{"compound": "Ag₂MnPbS₄", "space_group": "I4̄2m, No. 121", "method": "PET-OMat-S (machine-learned potential)", "remark": "without LO-TO splitting", "highest phonon wavenumber at q = 0 (without LO–TO splitting) [cm^-1]": 335}
{"compound": "Ta₅Cu", "space_group": "Cmmm, No. 65", "method": "r2SCAN meta-GGA", "mass per unit volume [g/cm^3]": 15.74, "mean nearest-neighbour (NN) spacing [Å]": 2.764, "cell parameter a [Å]": 4.515, "unit-cell parameter b [Å]": 13.33, "length of lattice vector c [Å]": 3.395, "mean Cu-site bond distance (CN = 8) [Å]": 2.795}
{"compound": "CdZnSeTe", "space_group": "R3m, No. 160", "method": "DFT-LDA", "computed minimum direct band gap [eV]": 0.641}
{"compound": "TaHfWMo", "space_group": "F-43m", "system": "on the lattice of TaNbWMo", "method": "DFT (PBEsol)", "λ": 0.612, "electronic mean free path at room temperature [nm]": 5.994}